DFT (PBEsol) run on LuCuAsI [P3m1] finished: heat of formation = -0.55 eV per atom